Computed values

| Formula | Space group | Case | Method | Remark | Result |
|---|---|---|---|---|---|
| moly disilicide (MoSi₂) | I4/mmm | migration of the chlorine interstitial, Cl onto Si site with Si pushed out, fastest direction in the (001) plane | r2SCAN + harmonic transition-state theory | not checked against measurements; one saddle of the network is mostly a move of host atoms, with an assumed prefactor; most of the impurity would be trapped at vacancies, so a measured diffusivity would be lower | log10 of the diffusion coefficient in m²/s at 100 °C -23.4; log10 of the diffusion coefficient in m²/s at 400 °C -16.0; log10 of the diffusion coefficient in m²/s at 800 °C -12.6; activation energy for diffusion from the Arrhenius slope at 400 °C 1.22 eV; log10 D0 (D0 in m²/s, T = 400 °C) -6.9 |
| additional Cl atom in a-Ta₇₅Si₂₅ | - | averaged over cells, tunneling neglected | PBEsol + harmonic transition-state theory on rescaled r2SCAN geometries and vibrations | not checked against measurements; a most stable site has a host atom moved to another place, and a lower one may have been missed; the glass itself settled at a site, which makes this unsure; for H in metallic glasses such barriers are mostly above the measured ones; a learned potential made the glass; may be off by several orders of magnitude | log10 of the diffusion coefficient in m²/s at 25 °C -46.0; log10 of the diffusion coefficient in m²/s at 100 °C -38.1; log10 of the diffusion coefficient in m²/s at 400 °C -24.0 |
| Ta2AlC | P63/mmc | B migration by the interstitial mechanism, at rest B takes a site of C and pushes that atom out, in the slowest direction, along [001] | RPBE + harmonic transition-state theory on rescaled r2SCAN geometries and vibrations | not checked against measurements; the lowest interstitial has a host atom off its site, which may take a high barrier to reach; in the undisturbed crystal it would dissolve less, bind to vacancies more strongly and perhaps move faster; most of the impurity would be trapped at vacancies, so a measured diffusivity would be lower; reaching this path from the most stable site may cost more | log10 of the diffusion coefficient in m²/s at 100 °C -62.4; log10 of the diffusion coefficient in m²/s at 400 °C -37.2; log10 of the diffusion coefficient in m²/s at 800 °C -25.5; activation energy for diffusion from the Arrhenius slope at 400 °C 4.18 eV; log10 D0 (D0 in m²/s, T = 400 °C) -5.9 |
| Al | Fm-3m | S migration by the interstitial mechanism | r2SCAN+rVV10 + harmonic transition-state theory on rescaled r2SCAN geometries and vibrations | not checked against measurements; the barrier differs much at the rougher settings that chose the path; most of the impurity would be trapped at vacancies, so a measured diffusivity would be lower | log10 of the diffusion coefficient in m²/s at 100 °C -12.1; log10 of the diffusion coefficient in m²/s at 400 °C -9.6; log10 of the diffusion coefficient in m²/s at 800 °C -8.4; activation energy for diffusion from the Arrhenius slope at 400 °C 0.43 eV; log10 D0 (D0 in m²/s, T = 400 °C) -6.3 |
| Ni3Si | Pm-3m | Cl migration by the interstitial mechanism | r2SCAN + harmonic transition-state theory | not checked against measurements; the small cell strains the interstitial, raising its energy; the small cell strains the saddle, raising its energy; most of the impurity would be trapped at vacancies, so a measured diffusivity would be lower; reaching this path from the most stable site may cost more | log10 of the diffusion coefficient in m²/s at 100 °C -9.0; log10 of the diffusion coefficient in m²/s at 400 °C -8.3; log10 of the diffusion coefficient in m²/s at 800 °C -8.1; activation energy for diffusion from the Arrhenius slope at 400 °C 0.10 eV; log10 D0 (D0 in m²/s, T = 400 °C) -7.6 |
| TiN | Fm-3m | C migration by the interstitial mechanism, at rest C takes a site of N and pushes that atom out | RPBE + harmonic transition-state theory on rescaled r2SCAN geometries and vibrations | not checked against measurements; a lower path may have been missed; most of the impurity would be trapped at vacancies, so a measured diffusivity would be lower | log10 of the diffusion coefficient in m²/s at 100 °C -29.9; log10 of the diffusion coefficient in m²/s at 400 °C -19.7; log10 of the diffusion coefficient in m²/s at 800 °C -15.0; activation energy for diffusion from the Arrhenius slope at 400 °C 1.69 eV; log10 D0 (D0 in m²/s, T = 400 °C) -7.0 |
| niobium trialuminide (NbAl₃) | I4/mmm | migration of the chlorine interstitial, along [001], the slowest diffusion direction | r2SCAN+rVV10 + harmonic transition-state theory on rescaled r2SCAN geometries and vibrations | not checked against measurements; most of the impurity would be trapped at vacancies, so a measured diffusivity would be lower | log10 of the diffusion coefficient in m²/s at 100 °C -21.9; log10 of the diffusion coefficient in m²/s at 400 °C -15.2; log10 of the diffusion coefficient in m²/s at 800 °C -12.0; activation energy for diffusion from the Arrhenius slope at 400 °C 1.12 eV; log10 D0 (D0 in m²/s, T = 400 °C) -6.8 |
| zirconium disilicide (ZrSi₂) | Cmcm | migration of the boron interstitial, B on the Si site with that atom kicked out in the ground state, along the fastest diffusion direction, [100] | r2SCAN + harmonic transition-state theory | not checked against measurements; one saddle of the network is mostly a move of host atoms, with an assumed prefactor; an unconverged hop may be higher; most of the impurity would be trapped at vacancies, so a measured diffusivity would be lower | log10 of the diffusion coefficient in m²/s at 100 °C -21.8; log10 of the diffusion coefficient in m²/s at 400 °C -14.4; log10 of the diffusion coefficient in m²/s at 800 °C -11.0; activation energy for diffusion from the Arrhenius slope at 400 °C 1.23 eV; log10 D0 (D0 in m²/s, T = 400 °C) -5.3 |